Calculated properties

VMoP2 [P-6m2, No. 187]
functional: PET-MAD-S 1.6 (machine-learned potential)
Hill shear modulus: 144.2 GPa
isotropic Young's modulus in the Voigt–Reuss–Hill (VRH) scheme: 344.3 GPa
highest zone-center phonon frequency of the computed cell: 444.2 cm⁻¹
energy difference ΔE with respect to the P63/mmc ordered configuration: 27.59 meV/atom
ν_H: 0.194
longitudinal acoustic velocity (polycrystalline average): 7.781 km s⁻¹

Sr2HfO4 [I4/mmm, No. 139], 15 GPa
functional: MACE-MPA-0+D3(BJ) (machine-learned potential)
Hill shear modulus: 86.09 GPa
isotropic Young's modulus in the Voigt–Reuss–Hill (VRH) scheme: 225.5 GPa
elastic modulus C11: 391.8 GPa
elastic modulus C12: 82.82 GPa
elastic modulus C13: 122.2 GPa
elastic modulus C33: 341.9 GPa

BaB6 [Pm-3m]
functional: PET-MAD-S 1.6 (machine-learned potential)
Hill shear modulus: 112.7 GPa
isotropic Young's modulus in the Voigt–Reuss–Hill (VRH) scheme: 268.4 GPa
elastic modulus C11: 324.8 GPa
elastic modulus C12: 54.67 GPa
elastic modulus C44: 99.85 GPa
ν_H: 0.191
measured: Young's modulus = 385 GPa (CaB6 type)

Se2Te [C2, No. 5]
functional: PET-MAD-S 1.6+D3(BJ) (machine-learned potential)
remark: doubtful: it relaxed to a cell whose proportions differ from the given one's by over 8%
Hill shear modulus: 9.14 GPa
isotropic Young's modulus in the Voigt–Reuss–Hill (VRH) scheme: 23.36 GPa
ν_H: 0.278

LiTiRhGe [F-43m, No. 216]
functional: r²SCAN
Hill shear modulus: 75.52 GPa
isotropic Young's modulus in the Voigt–Reuss–Hill (VRH) scheme: 194.9 GPa
elastic modulus C11: 208.9 GPa
elastic modulus C12: 128.3 GPa
elastic modulus C44: 114.9 GPa

NdIrAs [I4_1md, No. 109]
functional: SevenNet-l3i5 (machine-learned potential)
Hill shear modulus: 19.94 GPa
isotropic Young's modulus in the Voigt–Reuss–Hill (VRH) scheme: 56.60 GPa
elastic modulus C11: 122.8 GPa
elastic modulus C12: 104.2 GPa
elastic modulus C13: 107.7 GPa
elastic modulus C33: 206.3 GPa

CdGePSb [P1], P1 order with 58% unlike pairs
functional: MACE-MPA-0+D3(BJ) (machine-learned potential)
Hill shear modulus: 13.36 GPa
isotropic Young's modulus in the Voigt–Reuss–Hill (VRH) scheme: 37.13 GPa
highest zone-center phonon frequency of the computed cell: 325.8 cm⁻¹
energy difference ΔE with respect to the I212121 ordered configuration: -15.08 meV/atom
ν_H: 0.390
longitudinal acoustic velocity (polycrystalline average): 3.724 km s⁻¹

Ca2TiO4 [P4_122, No. 91]
functional: SevenNet-l3i5 (machine-learned potential)
Hill shear modulus: 39.22 GPa
isotropic Young's modulus in the Voigt–Reuss–Hill (VRH) scheme: 105.2 GPa
elastic modulus C11: 191.3 GPa
elastic modulus C12: 74.07 GPa
elastic modulus C13: 95.74 GPa
elastic modulus C33: 111.1 GPa